hydroxylated m-HfO2(-111) (2.3 terminal OH/nm², 2.3 bridging OH/nm²), reaction C4H9S* + H* → BuSH at a full inhibitor layer of butanethiol (bound by BuSH + OH* → C4H9S* + H2O; 3.8 per nm²), 1.31 nm² cell
functional: transition-state theory on ωB97M-V//r²SCAN+rVV10
remark: r2SCAN+rVV10 missed its lab check on layers' densities and losses
Arrhenius activation energy of desorption of the gaseous product (250 °C): 1.29 eV
log10 of the rate constant of desorption of the gaseous product in s⁻¹ (250 °C): 5.6